DFT results

Sn<sub>2</sub>VBaF<sub>8</sub>(010) slab (space group No. 2), 16.5 Å thick by DFT-r2SCAN -> maximum spin magnetic moment on a single atom 2.410 μB
CuZr<sub>4</sub>Mg (space group No. 123) by EAM (force field) -> bulk modulus K 97 GPa
AlTi<sub>2</sub>O<sub>5</sub>(001) slab (space group No. 63), 19.3 Å thick by DFT-r2SCAN -> calculated energy gap 0.00 eV
Pt2Pd4GeSi2 (space group P1), Cu substituting for Pt (3-fold site), 1 in 6 by DFT-HSE06 (remark: doubtful: it includes the strain energy of another functional's geometry) -> ΔE<sub>sub</sub> 0.82 eV
Ti<sub>5</sub>TaC<sub>4</sub>Si<sub>2</sub> (space group No. 164), neutral V<sub>Ta</sub> center, vs. pure elements, 48 atoms/cell by DFT-PBEsol -> E<sub>form</sub> 6.31 eV
thallium hexafluorogermanate (Tl<sub>2</sub>GeF<sub>6</sub>) (space group No. 225) by DFT-HSE06 (remark: doubtful: it includes the strain energy of another functional's geometry) -> ΔE<sub>f</sub> -2.35 eV per atom
SbTe (space group No. 164) by r2SCAN+D3(BJ) -> cell parameter a 4.297 Å, c-axis length 24.18 Å; vs experiment: a = 4.26, c = 23.9 Å (BiSe type)
SnCdCl<sub>6</sub>(10-10) slab (space group No. 148), 9.0 Å thick by revTPSS -> CBM depth below vacuum 5.76 eV
CsBC2F8 (space group P21/m), (010) surface, 3.8 Å film by DFT-r2SCAN -> CBM depth below vacuum 0.81 eV
Rh<sub>5</sub>V(010) slab (space group No. 65), 22.5 Å thick by rev-vdW-DF2 -> near-Fermi-level density of states (DOS, window half-width ≈ 0.2 eV) 0.903 states/eV per atom
WSSe (space group No. 62), sheet, layer number N = 1 by DFT-r2SCAN -> ionization potential 5.57 eV
W<sub>2</sub>S<sub>3</sub>Se (space group No. 160) by DD-r2SCANH -> calculated energy gap 1.35 eV
Al<sub>6</sub>Y (space group No. 125), neutral Y<sub>i</sub> center, 28-site supercell, μ_Al at the Al-rich limit by GAM (remark: doubtful: it includes the strain energy of another functional's geometry) -> E<sub>form</sub> -2.47 eV
BaMnAl3 (space group Pm-3m), neutral Al vacancy, 40-atom cell by DFT-PBEsol (remark: doubtful) -> M<sub>tot</sub> per cell 2.565 μB, maximum spin magnetic moment on a single atom 1.711 μB
Sc<sub>4</sub>InTl<sub>3</sub>O<sub>8</sub> (space group No. 6) by DFT-r2SCAN -> hole effective mass (harmonic mean over directions) 2.335 mₑ, mixing enthalpy with respect to Ima2 TlScO<sub>2</sub> and Ima2 InScO<sub>2</sub> -1.328 meV per atom
AlGa<sub>2</sub>N<sub>2</sub>P(100) slab (space group No. 44), 10.2 Å thick by HISS -> calculated energy gap 3.17 eV
In<sub>3</sub>NP<sub>2</sub> (space group No. 8) by DFT-r2SCAN -> cell parameter a 17.02 Å, cell parameter along the b axis 3.956 Å, c-axis length 8.005 Å
Fe7Ni (space group R-3m), neutral Fe vacancy (site 4 of 4), 32-atom cell, Fe-rich by DFT-PBEsol -> E<sub>form</sub> 2.19 eV
GaRhLa (space group No. 129), neutral H<sub>i</sub> center, vs. pure elements, 24 atoms/cell by SOGGA (remark: doubtful: it includes the strain energy of another functional's geometry) -> E<sub>form</sub> -0.71 eV
Ti<sub>5</sub>Si(10-10) slab (space group No. 155), 8.6 Å thick by BEEF-vdW -> vacuum work function 3.56 eV
scandium orthoaluminate (ScAlO<sub>3</sub>), (010) film, thickness ≈ 8 Å, indices referred to the ordered cell, In substituted for the outermost Sc by HISS+SOC -> calculated energy gap 3.77 eV
HfGeO4 (space group I41/amd), Ga substituting for Ge, 1 in 8 by r2SCAN+D3(BJ)-ATM -> M<sub>tot</sub> per cell 1 μB, maximum spin magnetic moment on a single atom 0.135 μB
CuNi<sub>3</sub>Fe<sub>2</sub>(110) slab (space group No. 123), 5.3 Å thick by DFT-PBEsol -> total magnetic moment per atom 1.28 μ_B/atom
CuCa<sub>4</sub> (space group No. 2), neutral B<sub>i</sub> center, 30-site supercell, μ_Cu at the Cu-rich limit by DFT-HSE06 (remark: doubtful: it includes the strain energy of another functional's geometry) -> E<sub>form</sub> 1.20 eV
nickel(II) molybdate (NiMoO<sub>4</sub>) (space group No. 63), (110) face, 9.4 Å thick by DFT-PBEsol -> surface energy γ 2.13 J m⁻²
Li<sub>2</sub>MgSiSTe<sub>3</sub> (space group No. 8) by DFT (LDA) -> ΔE<sub>f</sub> -0.75 eV per atom
TiB (space group Cmcm), (100) surface, 9.8 Å film by DFT (LDA) (remark: doubtful: it includes the strain energy of another functional's geometry) -> surface energy γ 3.53 J m⁻²
chalcopyrite silver aluminum diselenide, Sb<sub>Se</sub> center, substituted fraction x = 1/16 by r2SCAN+D4 -> M<sub>tot</sub> per cell 1 μB, maximum spin magnetic moment on a single atom 0.261 μB
ZnAuYLa (space group No. 99), neutral Au<sub>Y</sub> center, vs. pure elements, 32 atoms/cell by DFT-r2SCAN -> E<sub>form</sub> 0.73 eV
Sn<sub>2</sub>Pb<sub>2</sub>S<sub>3</sub>Se(10-10) slab (space group No. 166), 3.6 Å thick by HISS -> CBM depth below vacuum 3.95 eV
NiRuGe<sub>4</sub> (space group No. 140) by DFT-PBEsol -> ΔE<sub>f</sub> -0.22 eV per atom
TiZr<sub>3</sub>Hf<sub>3</sub>N<sub>7</sub> (space group No. 107) by SevenNet-l3i5 (machine-learned potential) -> bulk modulus K 253 GPa